Ge substituting for Cu at the Σ5 (210)[001] symmetric tilt grain boundary in fcc Cu, one Ge atom per 0.14 nm² of boundary, pulled along its normal at 0 K with the lateral lattice held, 30-site bicrystal 3.6 Å across at its narrowest with boundaries 12 Å apart, strain counted from the clean bicrystal's length, tension positive by DFT-r2SCAN → σ_n at ε = 18% 10.6 GPa